Computed values

r2SCAN predicts that La2NiS in Cmcm has a total magnetic moment per atom of 0.0 μ_B/atom.
r²SCAN+rVV10 predicts that ScMgAl2 in P3m1 has a total magnetic moment per atom of 0.0 μ_B/atom.
rev-vdW-DF2 gives Sb6Te13 in R-3m a total magnetic moment per atom of 0.0 μ_B/atom.
vdW-DF3-opt2 gives Ba3Pd3Al2 in P-62m a total magnetic moment per atom of 0.0 μ_B/atom.
r2SCAN gives CaAgI3 in R-3 a total magnetic moment per atom of 0.0 μ_B/atom.
r²SCAN+U predicts that La3Co2NbO9 in P2_1/c has a total magnetic moment per atom of 0.0 μ_B/atom.
r2SCAN predicts that SrZrSb in P4/nmm has a total magnetic moment per atom of 0.0 μ_B/atom.
r²SCAN+rVV10 gives GaAsSe4 in I-4 a total magnetic moment per atom of 0.0 μ_B/atom.
r2SCAN predicts that BeZr6Cl12 in R-3 has a total magnetic moment per atom of 0.0 μ_B/atom.
optB86b-vdW predicts that BiRu3IrTe3Se4 in R3 has a total magnetic moment per atom of 0.0 μ_B/atom.
r2SCAN gives Sc2MoB5 in Cmcm a total magnetic moment per atom of 0.0 μ_B/atom.
r²SCAN+rVV10 gives Nd2MnTe7 in Cmcm (remark: 4f moments left out) a total magnetic moment per atom of 0.0 μ_B/atom.